DFT results

Within SevenNet-l3i5+D3(BJ) (machine-learned potential), BaCdOS (R3m) is found to have a frequency of the lowest Γ-point optical mode (negative values denote imaginary frequencies) of 30.82 cm⁻¹.

Within PBEsol, an ultrathin sheet of InTe (indium(II) telluride) is found to have a frequency of the lowest Γ-point optical mode (negative values denote imaginary frequencies) of 31.41 cm⁻¹.

BaAl$_{4}$ (I4/mmm) (+3% isotropic strain within the (001) plane) was studied in PET-MAD-S 1.6 (machine-learned potential), where its frequency of the lowest Γ-point optical mode (negative values denote imaginary frequencies) equals 93.41 cm⁻¹.

Within PET-OMat-S (machine-learned potential), RhCo4 (R-3m) is found to have a frequency of the lowest Γ-point optical mode (negative values denote imaginary frequencies) of 81.61 cm⁻¹.